We ran DFT-LDA on boron at the silicon position (next to 1 Ge and 3 Si) in Ge2Si3 [I41, tetragonal] (on 1 of 24 sublattice sites) (remark: doubtful: it includes the strain energy of another functional's geometry) and found that its substitution energy is 0.7 eV.
We ran r2SCAN+SOC on the (100) surface of BaGa3Al [I4mm] (13.6 Å film) (remark: doubtful) and found that its density of states within about 0.2 eV of the Fermi level is 0.426 states/eV per atom.
We ran PET-OMAD-S (machine-learned potential) on Ta3Ir2PdGaAlIn [Pm, monoclinic] and found that its volume is 16 Å³ per atom.
We ran GGA-PBEsol on a (001)-oriented SrCuSn2 surface [Cmcm, orthorhombic] (t_film = 9.0 Å) and found that its mean distance to the nearest neighbour is 2.797 Å, its distance between the film's outermost nuclei is 7.357 Å and its shortest distance between two atoms is 2.565 Å.
We ran rev-vdW-DF2 on a neutral Sn-on-Sr antisite in Sr2HfSnO6 [P21/c] (40-atom cell, from the pure elements) (remark: doubtful: it includes the strain energy of another functional's geometry) and found that its defect formation energy is 4.7 eV.
We ran r²SCAN on Mg3La4Ge [P4/mmm, tetragonal] and found that its lattice constant a is 3.988 Å, its lattice constant c is 15.13 Å, its density is 4.837 g/cm³, its mean distance to the nearest neighbour is 3.305 Å and its mean distance from Mg to its 8 nearest neighbours is 3.465 Å.
When neutral interstitial hydrogen in Y2PdGa7 [P4mm, tetragonal] (30 atoms/cell) is calculated with r²SCAN, the largest shift of a host atom is 0.162 Å.
We ran r²SCAN on a (010)-oriented CaIrO4 surface [P21/c, monoclinic] (t_film = 10.3 Å) (remark: doubtful) and found that its largest spin moment on one atom is 0.808 μB, its density of states within about 0.2 eV of the Fermi level is 0.619 states/eV per atom and its spin polarisation near the Fermi level is -4.26 %.
When a (100)-oriented CrRh8 surface [I4/mmm, tetragonal] (t_film = 8.0 Å) is calculated with rev-vdW-DF2 (remark: doubtful: it includes the strain energy of another functional's geometry), the surface energy is 2.9 J/m².
When mercury at the gold position in LaAuGa2Al4 [P4/mmm, tetragonal] (doped with 25% mercury) is calculated with r2SCAN-L, the density of states within about 0.4 eV of the Fermi level is 0.269 states/eV per atom.
When the (110) surface of Ga2NP [Pmc21] (9.1 Å film) is calculated with HISS, the computed band gap is 2.7 eV.
When a (010)-oriented InGaPAs surface [Pmm2, orthorhombic] (t_film = 14.2 Å) is calculated with GGA-PBEsol, the electron affinity is 4.4 eV.
We ran HISS+SOC on Cd2Zn2Se3Te [R3m, rhombohedral] and found that its computed smallest direct gap is 1.355 eV.
When K2BaCuN6O12 [Fmmm, orthorhombic] is calculated with r2SCAN+rVV10, the largest spin moment on one atom is 0.554 μB.
When a neutral Co-on-La antisite in LaCo [P63/mmc] (32-atom cell) is calculated with GGA-PBEsol (remark: doubtful: the result may have an error that comes from the set-up or the analysis), the mean outward shift of the defect site's first shell of neighbours is -0.188 Å.
We ran GGA-PBEsol on Bi substituting for Pr in KPrS2 [R-3m] (1 in 7) and found that its density of states within about 0.4 eV of the Fermi level is 1.189 states/eV per atom, its spin polarisation near the Fermi level is 99.99 %, its net spin moment of the cell is 12 μB and its largest spin moment on one atom is 1.979 μB.